Simulation summary

According to LAK on r²SCAN geometries, an In atom (bonded to 5 O; 3.06 Å from the defect) at an O vacancy holding two H (charge +2; as one H on metal and a hydroxyl; the missing O was bonded to 3 In; nearest metals In at 2.0 Å, In at 2.1 Å, In at 2.3 Å, Zn at 3.1 Å and In at 3.2 Å) in amorphous InGaZnO4 (remark: such values missed their lab check, which had only other elements; a learned potential made the glass) has a ¹¹⁵In nuclear quadrupole coupling constant (C_Q) of 288 MHz. At the r²SCAN level, an In atom (bonded to 6 O at 2.15 to 2.25 Å) in amorphous oxide with a metal composition of In:Ga:Zn = 10:1:1 (defect-free, quenched sample 1) (remark: such values missed their lab check, which had only other elements; a learned potential made the glass) shows a ¹¹⁵In nuclear quadrupole coupling constant (C_Q) of 143 MHz and a quadrupole asymmetry parameter η of 0.78. According to r²SCAN with semicore states, an In atom (bonded to 4 O at 2.00 to 2.10 Å) in amorphous In-Ga-Zn oxide (In:Ga:Zn = 2:2:1) (defect-free, quenched sample 4) (remark: such values missed their lab check, which had only other elements; a learned potential made the glass) has a ¹¹⁵In nuclear quadrupole coupling constant (C_Q) of -360 MHz. At the LAK on r²SCAN geometries level, an In atom (bonded to 5 O; to 6 O without the defect; 2.61 Å from the defect) at an O vacancy (charge 0; the missing O was bonded to 3 In and 1 Zn; nearest metals In at 1.8 Å, Zn at 2.4 Å, In at 2.6 Å, In at 2.7 Å and In at 3.0 Å) in amorphous In-Zn oxide (In:Zn = 5:1) (remark: such values missed their lab check, which had only other elements; a learned potential made the glass; it may ionize in a larger cell) shows a ¹¹⁵In nuclear quadrupole coupling constant (C_Q) of 142 MHz. According to LAK on r²SCAN geometries, an In atom (bonded to 6 O; 3.77 Å from the defect) at an O vacancy holding one H (charge +1; as H on metal; the missing O was bonded to 2 In and 1 Ga; nearest metals In at 2.1 Å, In at 2.1 Å, Ga at 2.8 Å, Zn at 3.7 Å and Ga at 3.9 Å) in amorphous oxide with a metal composition of In:Ga:Zn = 2:1:1 (remark: such values missed their lab check, which had only other elements; a learned potential made the glass; includes a lasting rearrangement of the glass) has a ¹¹⁵In nuclear quadrupole coupling constant (C_Q) of 151 MHz. At the HSE06 on r²SCAN geometries level, an In atom (bonded to 5 O at 2.07 to 2.18 Å) in amorphous In-Zn-O with In:Zn = 1:1 (defect-free, quenched sample 3) (remark: such values missed their lab check, which had only other elements; a learned potential made the glass) shows a ¹¹⁵In nuclear quadrupole coupling constant (C_Q) of 294 MHz. At the LAK on r²SCAN geometries level, an In atom (bonded to 4 O; to 5 O without the defect; 2.23 Å from the defect) at an O vacancy (charge 0; the missing O was bonded to 2 In and 1 Ga; nearest metals Ga at 1.6 Å, In at 2.0 Å, In at 2.2 Å, Ga at 3.0 Å and In at 3.5 Å) in amorphous In-Ga oxide (In:Ga = 3:1) (remark: such values missed their lab check, which had only other elements; a learned potential made the glass) shows a ¹¹⁵In nuclear quadrupole coupling constant (C_Q) of -215 MHz. According to HSE06 on r²SCAN geometries, an In atom (with a share of the trapped electrons; neighbours O at 2.08, 2.15 and 2.16 Å; nearest metal Zn at 2.74 Å; 1.78 Å from the defect) at an O vacancy holding one H (charge -1; as H on metal; the missing O was bonded to 1 In and 2 Ga; nearest metals Zn at 1.7 Å, In at 1.8 Å, In at 2.3 Å, In at 2.4 Å and Ga at 3.5 Å) in amorphous oxide with a metal composition of In:Ga:Zn = 4:1:1 (remark: such values missed their lab check, which had only other elements; a learned potential made the glass; metals trap two of the electrons, and in HSE06 such forms are almost never as stable as charge +1) has a ¹¹⁵In nuclear quadrupole coupling constant (C_Q) of -323 MHz and a quadrupole asymmetry parameter η of 0.54. According to r²SCAN with semicore states, an In atom (bonded to 5 O at 2.03 to 2.36 Å) in amorphous In-Ga-Zn oxide (In:Ga:Zn = 2:1:3) (defect-free, quenched sample 2) (remark: such values missed their lab check, which had only other elements; a learned potential made the glass) has a ¹¹⁵In nuclear quadrupole coupling constant (C_Q) of -206 MHz. At the HSE06 on r²SCAN geometries level, an In atom (bonded to 6 O; 2.55 Å from the defect) at interstitial H (charge -1; as a hydroxyl; nearest metals Ga at 2.4 Å, Ga at 2.5 Å, In at 2.6 Å, Zn at 3.0 Å and In at 3.1 Å) in amorphous oxide with a metal composition of In:Ga:Zn = 5:1:3 (remark: such values missed their lab check, which had only other elements; a learned potential made the glass; it may ionize in a larger cell; metals trap two of the electrons, and in HSE06 such forms are almost never as stable as charge +1; includes a lasting rearrangement of the glass) shows a ¹¹⁵In nuclear quadrupole coupling constant (C_Q) of -114 MHz. At the r²SCAN with semicore states level, an In atom (bonded to 6 O at 2.00 to 2.40 Å) in amorphous In-Ga-O with In:Ga = 1:1 (defect-free, quenched sample 4) (remark: such values missed their lab check, which had only other elements; a learned potential made the glass) shows a ¹¹⁵In nuclear quadrupole coupling constant (C_Q) of -395 MHz. At the r²SCAN level, an In atom (bonded to 5 O; 2.34 Å from the defect) at an O vacancy (charge +2; the missing O was bonded to 4 In; nearest metals In at 2.2 Å, In at 2.3 Å, In at 2.3 Å, In at 2.7 Å and In at 3.6 Å) in In2O3 with an amorphous structure (remark: such values missed their lab check, which had only other elements; a learned potential made the glass; includes a lasting rearrangement of the glass) shows a ¹¹⁵In nuclear quadrupole coupling constant (C_Q) of -377 MHz and a quadrupole asymmetry parameter η of 0.45. According to HSE06 on r²SCAN geometries, an In atom (bonded to 5 O at 2.08 to 2.19 Å) in amorphous oxide with a metal composition of In:Ga:Zn = 4:2:3 (defect-free, quenched sample 1) (remark: such values missed their lab check, which had only other elements; a learned potential made the glass) has a ¹¹⁵In nuclear quadrupole coupling constant (C_Q) of 284 MHz. According to LAK on r²SCAN geometries, an In atom (bonded to 5 O at 2.11 to 2.23 Å) in amorphous oxide with a metal composition of In:Ga:Zn = 3:1:1 (defect-free, quenched sample 3) (remark: such values missed their lab check, which had only other elements; a learned potential made the glass) has a ¹¹⁵In nuclear quadrupole coupling constant (C_Q) of 181 MHz. At the LAK on r²SCAN geometries level, an In atom (bonded to 5 O; to 6 O without the defect; 2.45 Å from the defect) at an O vacancy (charge 0; the missing O was bonded to 2 In and 2 Zn; nearest metals Zn at 1.8 Å, In at 1.9 Å, Zn at 2.2 Å, In at 2.5 Å and In at 2.9 Å) in amorphous oxide with a metal composition of In:Ga:Zn = 2:1:2 (remark: such values missed their lab check, which had only other elements; a learned potential made the glass; it may ionize in a larger cell) shows a ¹¹⁵In nuclear quadrupole coupling constant (C_Q) of 267 MHz. According to LAK on r²SCAN geometries, an In atom (with a share of the trapped electrons; neighbours O at 2.05, 2.10 and 2.24 Å; nearest metal Ga at 2.62 Å; 2.09 Å from the defect) at an O vacancy holding one H (charge -1; as H on metal; the missing O was bonded to 2 In, 1 Ga and 1 Zn; nearest metals Ga at 2.1 Å, In at 2.1 Å, Zn at 2.4 Å, In at 2.5 Å and In at 3.6 Å) in amorphous oxide with a metal composition of In:Ga:Zn = 3:2:1 (remark: such values missed their lab check, which had only other elements; a learned potential made the glass; metals trap two of the electrons, and in HSE06 such forms are almost never as stable as charge +1; includes a lasting rearrangement of the glass) has a ¹¹⁵In nuclear quadrupole coupling constant (C_Q) of -429 MHz and a quadrupole asymmetry parameter η of 0.68. At the r²SCAN level, an In atom (bonded to 4 O and 1 H; to 6 O without the defect; 2.00 Å from the defect) at an O vacancy holding two H (charge 0; as two H on metals; the missing O was bonded to 1 In and 2 Ga; nearest metals Ga at 1.9 Å, In at 2.4 Å, In at 3.1 Å, Ga at 3.3 Å and Ga at 3.4 Å) in amorphous In-Ga-O with In:Ga = 1:2 (remark: such values missed their lab check, which had only other elements; a learned potential made the glass; includes a lasting rearrangement of the glass) shows a ¹¹⁵In nuclear quadrupole coupling constant (C_Q) of -315 MHz and a quadrupole asymmetry parameter η of 0.36. According to HSE06 on r²SCAN geometries, an In atom (bonded to 5 O; 4.00 Å from the defect) at an O vacancy holding one H (charge +1; as H on metal; the missing O was bonded to 1 In and 3 Zn; nearest metals Zn at 1.9 Å, Zn at 2.0 Å, In at 2.3 Å, Zn at 2.4 Å and Zn at 3.1 Å) in amorphous In-Zn-O with In:Zn = 1:3 (remark: such values missed their lab check, which had only other elements; a learned potential made the glass) has a ¹¹⁵In nuclear quadrupole coupling constant (C_Q) of 174 MHz.